{"compound": "cerium tritelluride", "system": "sheet, isotropic in-plane strain of +1%", "method": "r2SCAN+rVV10", "remark": "doubtful", "net spin moment [μB per atom]": 0.2}
{"compound": "LuVIn", "space_group": "Fmm2", "system": "+1.5% biaxial strain in the (010) plane", "method": "r²SCAN", "net spin moment [μB per atom]": 0.0}